First-principles data

single Au atom on unsupported pristine trigonal-prismatic (1H) monolayer MoS2 at 2% equibiaxial tensile strain
functional: HSE06+rVV10 on r²SCAN+rVV10 geometries
remark: not checked against measurements
through-plane migration barrier across the sheet from the landing site: 3.91 eV